Task: estimate the r2SCAN on r2SCAN+rVV10 geometries result for a surface Co atom (bonded to 9 Co, and to N and F of the adsorbate; 0.3 Å above the adsorbate-free surface's top heavy atom) beside reacted NF3 (split into N (on Co) and 3 × F (on Co)) on bare Co(0001) slab (adsorbed at an areal density of 1.19/nm²) (remark: other products may be lower).
Answer: initial-state Bader charge of Co (no core hole) 0.46 e, final-state Bader charge of Co, including the core-hole charge 0.27 e, ground-state spin moment on the cobalt atom 1.90 Bohr magnetons and on-site spin magnetic moment μ_s of Co (XPS final state, with core hole) 0.30 Bohr magnetons